Calculated properties

r2SCAN with independent particles and HSE06's gap, where absorption reaches 1 per μm gives AgGaTe₂ (silver gallium telluride) in I-42d, no. 122 (gap: HSE06, wavelength: 440, thickness: 500) an absorption onset (α = 1 μm⁻¹) of 1.33 eV.
DFT (r2SCAN) gives FeV₃ in Pm-3n, no. 223 an average volume per atom of 12.5 Å³ per atom.
Eliashberg theory (on r2SCAN's linear response, with PBEsol's spin-orbit correction) predicts that CuPt₇ in Fm-3m, no. 225 has a product λ⟨ω²⟩ of EPC constant and mean square phonon frequency of 80.3 meV² and an ω_log (r2SCAN, with any SOC correction) of 11.5 meV.
the Bethe-Salpeter equation for an X-ray absorption spectrum (on r2SCAN's bands) gives InPO₄·H₂O in P-1, no. 2 (remark: at one of O's 5 sites) a BSE-calculated cross-section σ at the first peak of the oxygen K-edge NEXAFS spectrum of 2.58 Mb.
r2SCAN, from the optical spectrum gives Ba8ZrNb19O36 in P4/mmm a plasma frequency of the Drude term of 2.81 eV.
rev-vdW-DF2 predicts that Y3C in Immm has a calculated band-gap energy of 0.00 eV.
r2SCAN linear response, Monte Carlo predicts that FeRu₂Si in Fm-3m, no. 225 (transition: Curie) has a Curie temperature from linear response of 645 K.
G₀W₀@r2SCAN gives ZrIrBi in F-43m (start: r²SCAN) a G0W0-corrected r2SCAN minimum direct band gap of 0.76 eV and a r2SCAN-based G0W0 direct–fundamental gap difference of 0.00 eV.
DFT (r2SCAN) gives Li₂ZrO₃ (lithium zirconate) in C2/m, no. 12 a crystallographic density D_x of 4.12 g/cc, a formation energy ΔE_cp relative to the most competing phases of 34 meV per atom and a cohesive energy E_c of 5.82 eV per atom. As measured, Li2ZrO3 (C2/c) has a density of 4.15 g/cm³.
r2SCAN+rVV10 gives wurtzite-stannite copper zinc germanium sulfide a net spin moment of 0.00 Bohr magnetons per atom.
hybrid DFT (HSE06) predicts that rhombohedral Sn₂K₂O₃ in R-3m, no. 166 has a calculated min. direct gap of 1.78 eV, a crystallographic density D_x of 3.99 g/cc and a formation energy ΔE_cp relative to the most competing phases of -46 meV per atom. Experiment gives Sn2K2O3 (R-3m) a density of 3.98 g/cm³ (rhombohedral).
Boltzmann equation in r2SCAN+rVV10 gives Al₂CS in I-42d, no. 122 a r2SCAN BTE coherent share of κ_lat at 300 K of 0.40 %, a lattice thermal conductivity anisotropy ratio κ_max/κ_min at 300 K (BTE, r2SCAN) of 1.12, a r2SCAN BTE phonon thermal conductivity κ_ph in the direction of poorest heat conduction at 300 K of 63.49 W/m-K, a mean ratio of phonon line width to phonon frequency at 300 K (DFT-BTE, r2SCAN) of 0.29 % and an average lattice thermal conductivity at 300 K from the Boltzmann transport equation with r2SCAN of 65.94 W/m-K.
AMSET without the carriers' screening of phonons (r2SCAN's bands fitted to HSE06's, without spin-orbit coupling) gives BeNaAs in P6₃/mmc, no. 194 (temperature: 900, bands: hse06, carriers: holes, doping: 19) a Seebeck coefficient calculated with AMSET at 900 K and a hole concentration of 10¹⁹ cm⁻³ of 501 uV/K, a maximum p-type power factor at 900 K from AMSET of 30.9 μW/(cm K²), a (S²σ)_max for hole doping along the highest-PF axis (AMSET, T = 900 K) of 43.1 μW/(cm K²), a thermoelectric power factor (PF) anisotropy ratio, best/worst axis, with hole doping optimized for the best axis (AMSET, T = 900 K) of 6.0 and a maximum p-type thermoelectric figure of merit at 900 K (assumed κ_L) of 1.19.
Boltzmann equation in r2SCAN gives chalcopyrite SnMgAs₂ in I-42d, no. 122 a r2SCAN BTE coherent share of κ_lat at 300 K of 0.81 %, a lattice thermal conductivity anisotropy ratio κ_max/κ_min at 300 K (BTE, r2SCAN) of 1.05, a r2SCAN BTE phonon thermal conductivity κ_ph in the direction of poorest heat conduction at 300 K of 13.71 W/m-K, a mean ratio of phonon line width to phonon frequency at 300 K (DFT-BTE, r2SCAN) of 0.70 % and an average lattice thermal conductivity at 300 K from the Boltzmann transport equation with r2SCAN of 13.95 W/m-K.
an index that was given by hand predicts that B2 PtSc in Pm-3m, no. 221 (gap: HSE06) (remark: with an index that was given by hand) has a mask's best-focus shift between two pitches of 7.1 nm, a thickness giving an optical density (OD) of 3 at a wavelength of 193 nm of 66 nm, a dense L/S contrast of the mask of 96.4 %, a n_film(193 nm) of 1.60 and a k (film, λ = 193 nm) of 1.65.
an index that was given by hand gives inverse Heusler Fe2CoSi in F-43m (gap: HSE06, wavelength: 193, period: 100, width: 30, height: 150) (remark: with an index that was given by hand) a wire-grid polarizer extinction ratio at 193 nm of 21.8 dB, a transmittance of the wire-grid polariser at a wavelength of 193 nm of 29 %, a n_film(193 nm) of 1.76 and a k (film, λ = 193 nm) of 1.14.
strained cells' levels (r2SCAN, without spin-orbit coupling) gives SnGa₄Sb₂Te in I-4, no. 82 (temperature: 600, bands: hse06, carriers: electrons, doping: 19) a CBM deformation potential E_def of 5.1 eV.
a fit to the RPA's screening (on r2SCAN's bands) predicts that Li4Ge3SiO10 in P1 has a reciprocal screening length of 1.33 Å⁻¹.
anisotropic Eliashberg theory in r2SCAN gives Ba₃NaO₂ in P2₁/m, no. 11 (remark: relaxed again into space group Cmcm) a Tc within anisotropic Migdal-Eliashberg theory at the r2SCAN level of 0.0 K.
r2SCAN, from the optical spectrum gives AlNb₄C₂ in P6₃/mmc, no. 194 (wavelength: 633, thickness: 10) a plasma frequency of the Drude term of 3.57 eV.
DFT (r2SCAN) predicts that VTaC in P3m1, no. 156 has a ratio of the second-largest to the largest principal plasma energy of 0.92, a solar absorptance α_s (flat surface) of 44 %, a visible light transmission (VLT) at 200 nm film thickness of 0.00 %, a localized surface plasmon resonance quality factor −ε_1/ε_2 at 555 nm of 0.00, a reflectance at 555 nm of 51 % and a reflectance difference between polarizations at 555 nm of 4 points.
HSE06+D3 gives SbSeS₅ in P1, no. 1 (remark: with a line 96% as strong at 333 cm⁻¹) a wavenumber of the most intense Raman band in the 150–450 cm⁻¹ region at the HSE06 level of 316 cm⁻¹.
r2SCAN+U+rVV10 gives MnIBr3 in P2/c a site magnetic moment (max.) of 3.92 μB, a magnetization of 0.00 T and a FM stabilisation energy against the most favourable competing order of -8 meV per magnetic atom.
DFT (r2SCAN) predicts that Lu₂Ba₃O₆ in I4/mmm, no. 139 has a calculated min. direct gap of 2.88 eV.